crystal; symmetry; case; functional; remark; ΔE_mix [meV/atom]; regular-solution interaction parameter [eV per shared site]; calculated density [g/cm^3]; unit-cell volume increase over the Vegard value [%]
ZnSnAs1.792P0.208; I-42d; random alloy; r2SCAN+rVV10; -; 1.4; 0.030; 5.46; 0.0
Ge0.875Cu0.125Se; Pnma; random substitutional alloy; r2SCAN+rVV10; The cell didn't keep the structure that is given, since its atoms moved up to 0.9 Å from their sites, so its values are those of a distorted form; 36.4; 0.666; 5.34; 1.5